compound, symmetry, case, method, remark, result
orthorhombic (Pca2_1) ZrO₂(111) ferroelectric capacitor with Ru(0001) electrodes at zero bias, -, "6 cation planes thick, hcp Ru strained to fit the film, abrupt single-domain model, polarization counted from cubic fluorite, with 1/2 O removed and 1/2 N added for each outermost cation at its top interface, polarized toward the top interface, at the interface that the polarization points toward", r²SCAN+rVV10, not checked against measurements, distance from the film's outermost cations to the electrode's first plane 2.59 Å; buckling of the electrode's first plane 0.13 Å; Bader charge of the nearer half of the electrode 0.61 e/nm²; mean Bader charge of the film's outermost N -1.33 e; mean Bader charge of the film's outermost O -1.29 e; greatest height of the film's N beyond its outermost cations 1.26 Å
zinc-blende boron nitride, -, "complex of a N monovacancy and substitutional Si on the B site (V_N–Si_B), charge +1, spin 1/2, about Cs symmetry, nucleus: Si with 3 N at 1.76 to 1.81 Å, part of the defect, 2.27 Å from the atom with the most spin", HSE06, the isotropic part lacks core polarization, principal ²⁹Si hyperfine value (smallest in size) 28.9 MHz; principal ²⁹Si hyperfine value (middle in size) 86.0 MHz; principal ²⁹Si hyperfine value (largest in size) 101 MHz
"polar o-phase ZrO₂ (Pca2_1) doped with Sr on 3.12% of cation sites, with 1.56% of the O sites vacant for charge compensation and a further 3.12% vacant uncompensated", -, "zero stress, one Zr₃₁SrO₆₁ special quasirandom structure (SQS)", LDA, not checked against measurements, Hill bulk modulus 208 GPa; Hill shear modulus 96 GPa
RuCl₂(CO)₃ on CO-precovered Ru(0001) (7.9 CO/nm²), -, slab cell with a surface area of 1.02 nm², RPBE//rev-vdW-DF2, the same calculation in rev-vdW-DF2 missed its lab check on clean surfaces; an adsorbed state may be short-lived; it may split as it lands, change in adsorption energy from the clean surface (positive if weaker) 4.00 eV
ordered In₀.₅Al₀.₅P, P4̄m2, substitutional Mn on the In site (Mn_In), DD-RSH-CAM, this method missed its lab check, highest stable charge 0.00 e; lowest stable charge -1 e
clean β-Mo₂N(001) slab, -, "ordered monolayer of the carboxylic acid C19H38O2 (R-COOH → RCOO* + ½ H2, R = octadecyl)", rev-vdW-DF2, "not checked against measurements; r2SCAN+rVV10's magnetism here may be an artefact; the uncoated surface has a lower, rebuilt form; a small difference, which magnifies errors", "reaction energy per added molecule (on going from 3.69 to 5.54 per nm², negative if favourable) -3.9 eV"
second activated complex formed as HCl splits the gallium–nitrogen bond of GaF₂(H₂O)-NHGa(OH)₂(H₂O) (a cluster mimicking GaN) in aqueous solution, -, "3 further explicit waters, etchant at 1 mol/L, its parts already together, a path on which the metal first binds the new group; at this point: Ga-N breaks and H transfer", B3LYP-D4/C-PCM, -, Ga-N distance (bond to the leaving group) 2.843 Å; magnitude of the imaginary frequency 182 cm-1
amorphous oxide with a metal composition of In:Ga:Zn = 2:3:1, -, "O atom (bonded to 3 In and 1 Ga; 2.67 Å from the defect) at an O vacancy holding one H (charge +1; as H on metal; the missing O was bonded to 2 In and 2 Ga; nearest metals Ga at 1.9 Å, In at 2.3 Å, Ga at 2.5 Å, In at 2.8 Å and Ga at 3.6 Å)", r2SCAN, such values missed their lab check; a learned potential made the glass, quadrupole coupling C_Q of ¹⁷O -1.67 MHz; field-gradient asymmetry η 0.72
5-layer WS₂ in AbA CaC BcB AbA BaB stacking, -, "site letters run upward through the stack, cations lowercase and anions uppercase", rev-vdW-DF2, not checked against measurements; this method probably binds layers somewhat too strongly, interlayer binding energy (per interface) 22.63 meV/Å²
pre-reactive complex in the gas-phase reaction of IrCl(CO)₃ with HN(CH₃)₂ forming Ir(N(CH₃)₂)(CO)₃ and HCl, -, spin singlet, r²SCAN-D4//ωB97X-D3(BJ), not checked against measurements, enthalpy at 298 K relative to the separated reactants -46.9 kJ/mol
amorphous SiO2 with 4.1 OH per nm², -, "band of the umbrella of CH3 bonded to Si (2 modes per cell) at the reacting site after the step O-H* + SiMe3(OEt) → O-SiMe2(OEt)* + CH4, 1.5 nm² cell", PBEsol, "such values missed their lab check in r2SCAN+rVV10; one small patch, and a learned potential made the glass; the product may have lower forms", harmonic wavenumber (intensity-weighted mean) 1226 cm-1
zinc oxide (ZnO), -, "complex of substitutional N on the O site and substitutional F on the O site (N_O–F_O), charge +1, Cs symmetry, local vibrational mode: the only one", RPBE at r²SCAN's lattice, "its lab check passed, but had no case like this", harmonic wavenumber 642 cm-1
ordered Mg₀.₁₂₅Zn₀.₈₇₅Se, F4̄3m, "C interstitial defect (Cᵢ), alloy with an ordered atomic arrangement", G0W0@r²SCAN + r²SCAN relaxation energies, a lower state may be missing; the host's gap may be too narrow; not converged with the cell's size; not checked against measurements, transition level above valence band (+2/+1) 0.77 eV
alpha-aluminum oxide, -, "complex of substitutional Y on the Al site and substitutional N on the O site (Y_Al–N_O), charge 0, spin 1/2, about C1 symmetry, nucleus: O with 4 Al at 1.86 to 1.97 Å, 2.62 Å from the atom with the most spin", HSE06, -, principal ¹⁷O hyperfine value (smallest in size) -3.49 MHz; principal ¹⁷O hyperfine value (middle in size) -3.51 MHz; principal ¹⁷O hyperfine value (largest in size) -20.9 MHz; core-polarization part of the isotropic ¹⁷O hyperfine coupling 4.46 MHz
gaseous Hf(NMe2)3(NEtMe), -, name: tris(dimethylamido)(ethylmethylamido)hafnium, binary-encounter-Bethe (BEB) theory on G0W0 levels//ωB97X-D3(BJ), not checked against measurements, total electron-impact ionization cross section at 50 eV 41.7 Å²; total electron-impact ionization cross section at 70 eV 43.8 Å²; total electron-impact ionization cross section at 100 eV 42.3 Å²; total electron-impact ionization cross section at 200 eV 33.3 Å²; total electron-impact ionization cross section at 500 eV 19.4 Å²; total electron-impact ionization cross section at 1000 eV 11.7 Å²
transition state for the gas-phase silylation reaction SiH₂I₂ + Si₂Cl₆ → SiHI₂SiCl₃ + SiHCl₃, -, singlet-state reaction, ωB97X-D3(BJ), -, Si-H distance (forming bond) 1.58 Å; Si-H Mayer bond order (forming bond) 0.47
dissociation of adsorbed N₂H₄ into adsorbed NH₂NH and H on Rh(100), -, -, optB88-vdW//rev-vdW-DF2, the same calculation in rev-vdW-DF2 missed its lab check, activation barrier from the adsorbed reactant 0.82 eV; energy of the transition state relative to the gas-phase reactant -0.83 eV
reconstructed m-HfO₂(001) (initially bare) with 8.5 O→S substitutions per nm², -, "recoil ejection of HfS from the surface, 15.58 eV recoil along the outward surface normal applied to HfS as a unit, bridging ligands included, 2 Hf-O, 3 Hf-S and 1 S-Hf surface bonds, Hf 1.38 Å beneath the topmost atom, 1.06 nm² supercell, T = 0 K, single MD trajectory, fragment taken as the kicked atoms with any ligands carried along, less any that detached", r²SCAN molecular dynamics, -, kinetic energy of the departing fragment along the normal (at 14.91 fs) 13.72 eV; kinetic energy of the departing fragment along the normal (at 30.39 fs) 11.19 eV; kinetic energy of the departing fragment along the normal (at 47 fs) 9.52 eV; kinetic energy of the departing fragment along the normal (at 61.85 fs) 8.32 eV; kinetic energy of the departing fragment along the normal (at 82.85 fs) 6.61 eV; kinetic energy of the departing fragment along the normal (at 103.84 fs) 5.13 eV
amorphous indium-zinc oxide (1:2 In:Zn), -, "O atom (bonded to 2 In and 2 Zn at 1.94 to 2.41 Å), defect-free, melt-quenched sample 4", LAK on r²SCAN geometries, such values missed their lab check; a learned potential made the glass, quadrupole coupling C_Q of ¹⁷O -2.32 MHz
Al₇BN₈, Cm, "substitutional Ca on the Al site (Ca_Al), ordered alloy, Wyckoff position 4b coordinated by 4 N atoms at 1.90 Å on average, using elemental reservoirs", HSE06, a lower state may be missing; not checked against measurements, formation energy with Fermi level in mid gap 3.07 eV; most stable charge with Fermi level in mid gap -1 e; formation energy with Fermi level at valence band top (charge -1) 5.59 eV
"p(2×2)-reconstructed Ge(100) slab (initially adsorbate-free, tilted dimers) with HBr added at an areal density of 3.1 nm⁻²", -, "recoil ejection of Br from the surface, Br knocked outward at 0° to the surface normal, no atom higher, 1 Br-Ge bond to the substrate, 1.28 nm² supercell at 0 K", r²SCAN molecular dynamics, "this method missed its lab check on differences between elements' cohesive energies; from the kinematics of one elastic head-on hit from behind, so not a sputtering threshold", minimum He ion energy to give the threshold recoil 21.1 eV; minimum Ne ion energy to give the threshold recoil 5.95 eV; minimum Ar ion energy to give the threshold recoil 4.31 eV; minimum Kr ion energy to give the threshold recoil 3.83 eV; minimum Xe ion energy to give the threshold recoil 4.07 eV; minimum electron energy to give the threshold recoil 124 keV
Cl at an interstitial site in amorphous In-Zn oxide (In:Zn = 2:1 at. ratio), -, "for EF at the CB minimum and ½Cl₂ as the reservoir, at the position where Cl settles at charge -1 as chloride, with bond distances of 2.40 Å to Zn and of 2.62 and 2.68 Å to In", HISS, a learned potential made the glass; not checked against measurements; one site in one model; includes a lasting rearrangement of the glass, formation energy (charge -1) -0.93 eV
amorphous oxide with a metal composition of In:Ga:Zn = 1:4:1, -, "O atom (bonded to 3 Ga at 1.87 to 2.14 Å), defect-free, melt-quenched sample 6", r²SCAN with semicore states, such values missed their lab check; a learned potential made the glass, quadrupole coupling C_Q of ¹⁷O 6.42 MHz
amorphous gallium-zinc oxide (2:1 Ga:Zn), -, "Zn atom (bonded to 4 O; to 3 O without the defect; 2.97 Å from the defect) at interstitial H (charge -1; as H on metal; nearest metals Ga at 1.6 Å, Ga at 2.7 Å, Zn at 3.0 Å, Zn at 3.0 Å and Ga at 3.1 Å)", r2SCAN, "not checked against measurements; a learned potential made the glass; usually not the lowest form at this charge; without the cell's charged background, about 0.2 eV higher per unit of positive charge; with the core hole its sign may differ", initial-state Zn 1s binding-energy shift (relative to its element's mean in the defect-free film) -0.22 eV; initial-state Zn 1s binding-energy shift (relative to the same atom without the defect) -0.56 eV